Simulation summary

C$_{11}$H$_{11}$N$_5$O$_5$ [P-1] by HSE → theoretical VBM–CBM gap 2.15 eV
LiAuIn2Se4 [I-42m] by HSE → theoretical VBM–CBM gap 1.14 eV
Sc5Zn2Te [I4/mcm] by r²SCAN → theoretical VBM–CBM gap 0.00 eV
Ca2MnVO7 [Cm] by HSE → theoretical VBM–CBM gap 3.34 eV